| compound | space group | theory | remark | formation energy [eV per atom] | lab value |
|---|---|---|---|---|---|
| rhombohedral GeSb2Se6Si | R3, No. 146 | PET-OMat-S+D3(BJ) (machine-learned potential) | - | -0.29 | - |
| orthorhombic Co5IrTi2V4 | Imm2, No. 44 | HSE | doubtful: it includes the strain energy of another functional's geometry | -0.46 | - |
| orthorhombic ordered Zr0.5Ti0.5O2 | Pmma, No. 51 | HSE | - | -3.30 | ZrTiO4 (Pbcn): formation enthalpy = -2024.1 kJ/mol (298 K) |
| rhombohedral Ag3Al | R-3m, No. 166 | SG4 | doubtful: it includes the strain energy of another functional's geometry | -0.04 | - |
| In3Ga2P2Sb3 | R3m | PET-OMAD-S+D3(BJ) (machine-learned potential) | - | -0.02 | - |
| monoclinic AgPt4 | C2/m, No. 12 | PET-OMat-S (machine-learned potential) | - | 0.00 | - |
| tetragonal cobalt distannide (CoSn2) | I4/mcm, No. 140 | GGA-PBEsol | - | -0.14 | - |
| monoclinic C4GeSi14Sn | Pm, No. 6 | r²SCAN | - | 0.31 | - |
| Co2NiSi3 | P-3m1 | OFR2 | doubtful: it includes the strain energy of another functional's geometry | -0.34 | - |
| tetragonal HgMgP4PbSi | I-4, No. 82 | r²SCAN | - | -0.18 | - |
| orthorhombic Ba2SeSr2Te3 | Cmmm, No. 65 | LAK | - | -2.01 | - |
| monoclinic BrPoRh | C2/m, No. 12 | rVV10 | - | -0.44 | - |
| rhombohedral In3Se4 | R-3m, No. 166 | r2SCAN+rVV10+SOC | - | -0.66 | - |
| rhombohedral Bi3KZn4 | R-3m, No. 166 | HSE | doubtful: it includes the strain energy of another functional's geometry | -0.08 | - |
| NiAs-type palladium monotelluride | - | PET-MAD-S 1.6 (machine-learned potential) | - | -0.36 | formation enthalpy = -39 kJ/mol (298 K) |
| monoclinic C5Mo2Ti3 | C2/m, No. 12 | HSE | - | -0.64 | - |